CrMo3Hf2 (space group R-3m); r²SCAN; D(E) averaged from about 0.4 eV below to about 0.4 eV above E_F: 0.577 states/eV per atom
Al4RhNiPt2Ir4 (space group I4mm); HSE; D(E) averaged from about 0.4 eV below to about 0.4 eV above E_F: 0.538 states/eV per atom; G_VRH: 96.15 GPa; E_Hill: 255.0 GPa; ΔE_mix vs. P4mm Ir2PtNiAl2 and P4mm Ir2PtRhAl2: 24.12 meV atom⁻¹; isotropic Poisson ratio (VRH): 0.326; longitudinal acoustic velocity (polycrystalline average): 5.051 km/s
ordered Ru5Si0.5Ge0.5 (space group C2/m); AM05; D(E) averaged from about 0.4 eV below to about 0.4 eV above E_F: 1.053 states/eV per atom
V5TaSe4 (space group Cmmm); r²SCAN+rVV10; D(E) averaged from about 0.4 eV below to about 0.4 eV above E_F: 0.804 states/eV per atom; maximum zone-centre vibrational frequency of the computational cell: 328.4 1/cm; ΔE_mix vs. I4/mmm Ta3Se2 and I4/mmm V3Se2: 14.30 meV atom⁻¹
Mg5CdZn4Sn2 (space group I4/mmm), +2.4% biaxial strain in the (001) plane, other dimensions held; LDA; D(E) averaged from about 0.4 eV below to about 0.4 eV above E_F: 0.355 states/eV per atom
Pd2In4MgSr (space group Immm); optB88-vdW; D(E) averaged from about 0.4 eV below to about 0.4 eV above E_F: 0.390 states/eV per atom
Pt3Ir3Nb2 (space group Fmmm); r²SCAN-L; D(E) averaged from about 0.4 eV below to about 0.4 eV above E_F: 0.619 states/eV per atom; ΔE_mix vs. Pm-3m NbIr3 and Pm-3m NbPt3: -2.090 meV atom⁻¹
Mg2NbO3 (space group Immm), on the lattice of Mg2VO3; r²SCAN; D(E) averaged from about 0.4 eV below to about 0.4 eV above E_F: 0.325 states/eV per atom; maximum zone-centre vibrational frequency of the computational cell: 601.5 1/cm
SnPb2Si5 (space group Cm); r²SCAN; D(E) averaged from about 0.4 eV below to about 0.4 eV above E_F: 0.073 states/eV per atom; maximum zone-centre vibrational frequency of the computational cell: 476.6 1/cm; ΔE_mix vs. Cm Sn3Si5 and Cm Pb3Si5: 0.689 meV atom⁻¹
Ag2PbSTe2 (space group Cmc21); LDA; D(E) averaged from about 0.4 eV below to about 0.4 eV above E_F: 0.624 states/eV per atom
Hf3S2Se2Te2 (space group C2/m); rev-vdW-DF2; D(E) averaged from about 0.4 eV below to about 0.4 eV above E_F: 0.182 states/eV per atom
PtCa4 (space group Pm-3m); HSE; D(E) averaged from about 0.4 eV below to about 0.4 eV above E_F: 0.549 states/eV per atom; maximum zone-centre vibrational frequency of the computational cell: 245.6 1/cm
ordered Sr0.5Ca0.5RuSi0.25Ge0.75 (space group I4mm), biaxially strained by +2.4% in the (001) plane; rev-vdW-DF2; D(E) averaged from about 0.4 eV below to about 0.4 eV above E_F: 0.406 states/eV per atom
In6AuPt2Pd3 (space group Immm); r²SCAN; D(E) averaged from about 0.4 eV below to about 0.4 eV above E_F: 0.303 states/eV per atom; maximum zone-centre vibrational frequency of the computational cell: 163.2 1/cm
GaIn2Co3Sc6 (space group Cmmm); optB88-vdW; D(E) averaged from about 0.4 eV below to about 0.4 eV above E_F: 0.596 states/eV per atom; spin polarisation of the electronic states near the Fermi level: 1.95 %; largest local magnetic moment (spin contribution): 0.755 Bohr magnetons
GaZnPdBa (space group Cm); r²SCAN+SOC; D(E) averaged from about 0.4 eV below to about 0.4 eV above E_F: 0.568 states/eV per atom
SrTaP2O8 (space group C2/m); MN15-L; D(E) averaged from about 0.4 eV below to about 0.4 eV above E_F: 0.281 states/eV per atom
W3Mo3Nb4Ta2 (space group I4/mmm); WC; D(E) averaged from about 0.4 eV below to about 0.4 eV above E_F: 0.747 states/eV per atom
Zn2Ag3 (space group C2/m); LDA; D(E) averaged from about 0.4 eV below to about 0.4 eV above E_F: 0.254 states/eV per atom
PtMnO4 (space group I41md); vdW-DF-C09 (remark: not the ground state); D(E) averaged from about 0.4 eV below to about 0.4 eV above E_F: 0.400 states/eV per atom; spin polarisation of the electronic states near the Fermi level: 28.33 %; largest local magnetic moment (spin contribution): 2.442 Bohr magnetons
ordered PtCo2Al0.5Ga2.5 (space group I4/mmm); optB86b-vdW; D(E) averaged from about 0.4 eV below to about 0.4 eV above E_F: 0.412 states/eV per atom
CsCl-type InPd; MS1; D(E) averaged from about 0.4 eV below to about 0.4 eV above E_F: 0.323 states/eV per atom
AgCu2Pd3 (space group P-3m1); GGA-PBEsol; D(E) averaged from about 0.4 eV below to about 0.4 eV above E_F: 1.079 states/eV per atom; G_VRH: 41.14 GPa; E_Hill: 114.3 GPa; maximum zone-centre vibrational frequency of the computational cell: 237.1 1/cm; ΔE_mix vs. Pm-3m PdCu and Pm-3m PdAg: 35.78 meV atom⁻¹; isotropic Poisson ratio (VRH): 0.389
PbSnZn2Sb4 (space group I-4); PBEsol+D3; D(E) averaged from about 0.4 eV below to about 0.4 eV above E_F: 0.141 states/eV per atom